When Pt5InSb (space group P4/mmm) is calculated with r²SCAN, the Sb quadrupolar coupling constant C_Q (absolute value) is 22.6 MHz and the maximum antimony nuclear quadrupole resonance (NQR) frequency is 6.77 MHz.
When KLuPo2 (space group P63/mmc) is calculated with r2SCAN+rVV10, the Lu quadrupolar coupling constant C_Q (absolute value) is 68.8 MHz, the maximum lutetium nuclear quadrupole resonance (NQR) frequency is 14.7 MHz, the main component V_zz of the EFG tensor at Po is -1.40 ×10²¹ V/m² and the EFG asymmetry (Po) is 0.00.
When CaPd4Si3 (space group P4/mmm) is calculated with r²SCAN, the Pd quadrupolar coupling constant C_Q (absolute value) is 13.3 MHz and the maximum palladium nuclear quadrupole resonance (NQR) frequency is 3.89 MHz.
When Li2Ba3PaO6 (space group P-3m1) is calculated with r²SCAN, the O quadrupolar coupling constant C_Q (absolute value) is 1.73 MHz and the maximum oxygen nuclear quadrupole resonance (NQR) frequency is 0.517 MHz.
When Rb2CuMnS4 (space group Fddd) is calculated with r2SCAN+rVV10, the Cu quadrupolar coupling constant C_Q (absolute value) is 3.36 MHz, the maximum copper nuclear quadrupole resonance (NQR) frequency is 1.70 MHz, the main component V_zz of the EFG tensor at Mn is -0.72 ×10²¹ V/m², the EFG asymmetry (Mn) is 0.06, the Mn quadrupolar coupling constant C_Q (absolute value) is 5.72 MHz and the maximum manganese nuclear quadrupole resonance (NQR) frequency is 1.72 MHz.
We ran r2SCAN+rVV10 on AlH2Cl3 (space group Cmcm) and found that its H quadrupolar coupling constant C_Q (absolute value) is 0.219 MHz and its maximum hydrogen nuclear quadrupole resonance (NQR) frequency is 0.166 MHz.
When La2Cu3InGe4 (space group P-4m2) is calculated with r²SCAN, the In quadrupolar coupling constant C_Q (absolute value) is 112 MHz and the maximum indium nuclear quadrupole resonance (NQR) frequency is 18.6 MHz.
When La2Ga3Ge2 (space group C2/m) is calculated with r²SCAN, the Ge quadrupolar coupling constant C_Q (absolute value) is 26.9 MHz and the maximum germanium nuclear quadrupole resonance (NQR) frequency is 4.47 MHz.